formula  system  method  remark  result
transition state for F penetration into the Sc-terminated ScSi(010) surface  axes c < a < b, the most weakly bound atom of an adsorbed layer of 10.3 F atoms/nm² (6 per cell), with the others left on the surface, between its most stable site up to 2.15 Å deep and that 2.15 to 4.3 Å deep  rev-vdW-DF2  a whole plane shifted sideways, so it may depend on the slab's size; the saddle leads to a state with a displaced host atom; the saddle leads to a state with another adatom moved  F z-coordinate relative to the top atoms of the clean slab (positive towards vacuum) -1.98 Å; nearest-neighbor F–Si distance 1.91 Å; nearest-neighbor F–Sc distance 2.11 Å; r(F···F) to the closest other F in the layer 4.15 Å; net charge on fluorine (Bader partitioning) -0.94 e
subsurface interstitial F under the Nb(110) surface  1.6 F atoms/nm², most stable site 2.15 to 4.3 Å deep  rev-vdW-DF2  -  F z-coordinate relative to the top atoms of the clean slab (positive towards vacuum) -3.38 Å; nearest-neighbor F–Nb distance 2.09 Å; net charge on fluorine (Bader partitioning) -0.87 e
transition state for F penetration into the Si-terminated PtSi(011) surface  axes b < a < c, 1.3 F atoms/nm², between its most stable site on the surface and that up to 2.37 Å deep  rev-vdW-DF2  the saddle leads to a state with a displaced host atom  F z-coordinate relative to the top atoms of the clean slab (positive towards vacuum) -1.50 Å; nearest-neighbor F–Si distance 1.76 Å; net charge on fluorine (Bader partitioning) -0.95 e
F(ads) on the (Si,Ti)-terminated (0001) face of Ti5Si3  the most weakly bound atom of an adsorbed layer of 10.4 F atoms/nm² (5 per cell), with the others left on the surface, most stable site  rev-vdW-DF2  metastable, as a structure with one of the layer's atoms under the surface lies lower  F z-coordinate relative to the top atoms of the clean slab (positive towards vacuum) 1.59 Å; nearest-neighbor F–Si distance 1.70 Å; r(F···F) to the closest other F in the layer 2.44 Å; net charge on fluorine (Bader partitioning) -0.82 e